DFT results

With r2SCAN molecular dynamics, we obtain for a primary knock-on tellurium atom in diantimony tritelluride (Sb2Te3) (tetradymite structure, bonded to 3 Sb, 140-atom cell at 0 K, at r2SCAN+rVV10's lattice, kicked along [-1 0.34 0.66 -0.45], 100° from pointing at a bonded neighbour, on a line that passes 1.7 Å from the Te atom 3.5 Å ahead) a greatest kinetic energy of any other atom (after a recoil of 6.91 eV) of 1.5 eV, a greatest kinetic energy of any other atom (after a recoil of 8.29 eV) of 2.1 eV, a greatest kinetic energy of any other atom (after a recoil of 9.95 eV) of 2.7 eV, a greatest kinetic energy of any other atom (after a recoil of 11.9 eV) of 3.5 eV, a greatest kinetic energy of any other atom (after a recoil of 14.3 eV) of 4.2 eV and a greatest kinetic energy of any other atom (after a recoil of 15.7 eV) of 4.6 eV.
With r2SCAN molecular dynamics, we obtain for a primary knock-on selenium atom in tungsten(IV) selenide (WSe2) (2H polytype, bonded to 3 W, 150-atom cell at 0 K, at r2SCAN+rVV10's lattice, kicked along [0.7 0.3 -1 0.48], 31° from pointing at a bonded neighbour, on a line that passes 0.9 Å from the Se atom 4.6 Å ahead) a greatest kinetic energy of any other atom (after a recoil of 42.8 eV) of 11.6 eV, a greatest kinetic energy of any other atom (after a recoil of 51.4 eV) of 12.8 eV, a greatest kinetic energy of any other atom (after a recoil of 61.6 eV) of 13.9 eV, a greatest kinetic energy of any other atom (after a recoil of 67.5 eV) of 14.4 eV and a greatest kinetic energy of any other atom (after a recoil of 74 eV) of 14.9 eV.
Calculations on a primary knock-on sulfur atom in moly disulfide (MoS2) (2H polytype, bonded to 3 Mo, 150-atom cell at 0 K, at r2SCAN+rVV10's lattice, kicked along [0.7 0.3 -1 0.48], 31° from pointing at a bonded neighbour, on a line that passes 0.8 Å from the S atom 4.4 Å ahead) with r2SCAN molecular dynamics yield a greatest kinetic energy of any other atom (after a recoil of 42.8 eV) of 8.9 eV, a greatest kinetic energy of any other atom (after a recoil of 46.9 eV) of 9.2 eV and a greatest kinetic energy of any other atom (after a recoil of 51.4 eV) of 9.5 eV.
With r2SCAN molecular dynamics, we obtain for a primary knock-on indium atom in indium monophosphide (InP) (F-43m, no. 216) (bonded to 4 P, 144-atom cell at 0 K, kicked along [0.27 -0.77 1], 48° from pointing at a bonded neighbour, on a line that passes 1.0 Å from the In atom 4.0 Å ahead) a greatest kinetic energy of any other atom (after a recoil of 6.91 eV) of 0.8 eV, a greatest kinetic energy of any other atom (after a recoil of 8.29 eV) of 1.1 eV, a greatest kinetic energy of any other atom (after a recoil of 9.95 eV) of 1.4 eV, a greatest kinetic energy of any other atom (after a recoil of 11.9 eV) of 1.8 eV, a greatest kinetic energy of any other atom (after a recoil of 14.3 eV) of 2.2 eV and a greatest kinetic energy of any other atom (after a recoil of 15.7 eV) of 2.5 eV.
Calculations on a primary knock-on boron atom in boron nitride (BN) (hexagonal BN structure, bonded to 3 N, 192-atom cell at 0 K, at r2SCAN+rVV10's lattice, kicked along [0.82 0.18 -1 0.92], 69° from pointing at a bonded neighbour, on a line that passes 0.7 Å from the B atom 4.3 Å ahead) with r2SCAN molecular dynamics yield a greatest kinetic energy of any other atom (after a recoil of 24.8 eV) of 2.8 eV, a greatest kinetic energy of any other atom (after a recoil of 29.7 eV) of 2.6 eV, a greatest kinetic energy of any other atom (after a recoil of 32.6 eV) of 2.1 eV and a greatest kinetic energy of any other atom (after a recoil of 35.7 eV) of 2.8 eV.